monoclinic InAlPAs in Pm, no. 6, neutral In_As center (site 2 of 3), simulation box of 24 atoms / r2SCAN / calculated energy separation between the highest filled and lowest empty states 0.000 eV
cubic Mg3P2 (magnesium phosphide) in Pn-3m, no. 224, (111)-oriented surface, slab thickness = 13.9 Å / PBE+D3 (remark: doubtful: it includes the strain energy of another functional's geometry) / surface energy γ 0.61 J m⁻²
WGeSi in Amm2, neutral Si-on-Ge antisite (next to 2 Ge, 3 Si and 5 W), 24-atom cell, from the pure elements / PBE (remark: doubtful: it includes the strain energy of another functional's geometry) / formation energy E_f -0.76 eV
tetragonal Li4RhH4 (lithium rhodium hydride) in I4/m, no. 87, neutral Li_i center, 36-atom cell, chemical potentials of the pure elements / PET-OMat-S (machine-learned potential) / formation energy E_f 1.66 eV